Simulation summary

Within TASK, the arsenic vacancy near the interface between Al2O3 and Ga-terminated GaAs(001) (1.7 Å deep in GaAs, from interface 1 at its cation-terminated top (001) face bordering Al2O3) (remark: one site in one model; the defect moves or rebonds away from this site; includes a wider rearrangement of the stack; a lower state of another sort isn't counted; the same calculation in HSE06 missed its lab check) is found to have a trap energy ET − EV for the +1/-1 transition, with respect to the GaAs valence band of 0.80 eV.